{"formula": "SrYCuTe2Se", "sg": "Cmcm", "xc": "r²SCAN+rVV10 shifted to the HSE06 gap", "refractive index at 589 nm (along a)": 3.23, "refractive index at 589 nm (along b)": 3.26, "refractive index at 589 nm (along c)": 3.12}
{"formula": "Ta2Cr4Ge3C3", "sg": "C2/c", "xc": "r2SCAN", "largest spin moment within a sphere [μB]": 1.70, "best other order less best altermagnet [meV per magnetic atom]": -34}
{"formula": "cesium osmium oxide (Cs3OsO5)", "sg": "Cmcm", "xc": "r²SCAN shifted to the HSE06 gap", "calculated onset above band gap [eV]": 0.16, "onset of direct absorption at 10 per μm [eV]": 2.35, "direct absorption at 589 nm [per μm]": 0.00, "efficiency of an ideal solar cell 0.5 μm thick by direct absorption [%]": 12.7}
{"formula": "calcium bismuth rhodium oxide (CaBiRhO6)", "sg": "P-31c", "xc": "r2SCAN", "states at Fermi level with spin-orbit coupling [per eV per atom]": 0.24}